Simulation summary

Crystal, Case, Theory, Eckart tunneling factor at the highest transition state (100 °C), Eckart tunneling factor at the highest transition state (200 °C), Eckart tunneling factor at the highest transition state (300 °C), Eckart tunneling factor at the highest transition state (400 °C)
insertion reaction SiCl(CH3)3 + SiCl2 → CH3Si(CH3)2SiCl3 in the gas phase, -, ωB97M-V//ωB97X-D3(BJ), 1, 1, 1, 1
insertion reaction SiH3N(CH3)2 + SiCl2 → CH3N(CH3)SiH2SiHCl2 in the gas phase, -, ωB97M-V//ωB97X-D3(BJ), 1.1, 1, 1, 1
the gas-phase reaction Hf(MeCp)2(CH3)2 + HOSiH2OSiH2OH → Hf(OSiH2OSiH2OH)(MeCp)2(CH3) + CH4, second reactant: a molecular model of a pair of neighbouring silanols; surface modeled: silica, ωB97M-V//ωB97X-D3(BJ), 0.96, 0.96, 0.96, 0.96
gas-phase reaction Si(CH3)3(NHSi(CH3)3) + cyclo[OSiH2OSiH2] → Si(CH3)3(NHSiH2OSiH2OSi(CH3)3), second reactant: a molecular model of a siloxane ring of two Si; surface modeled: silica, ωB97M-V//ωB97X-D3(BJ), 1, 1, 1, 1
gas-phase reaction between Al(CH3)3 and OH yielding Al(CH2)(CH3)2 and H2O by abstraction, -, ωB97M-V//ωB97X-D3(BJ), 1, 1, 1, 1
gas-phase reaction CuCl + CH3 → Cu + CH3Cl, -, ωB97M-V//ωB97X-D3(BJ), 1.2, 1.1, 1.1, 1.1
ligand-exchange pathway from AlCl3 + Si2H6 to AlHCl2 + SiH3SiH2Cl in the gas phase, -, ωB97M-V//ωB97X-D3(BJ), 1, 1, 1, 1
gas-phase proton-transfer reaction HfF4 + HCl → HfClF3 + HF, -, ωB97M-V//ωB97X-D3(BJ), 1, 1, 1, 1